Computed values

compound & symmetry & theory & bulk modulus [GPa] \\
\hline
KTa$_{14}$Nb$_8$Bi$_4$ & P4/mmm & r2SCAN & 71 \\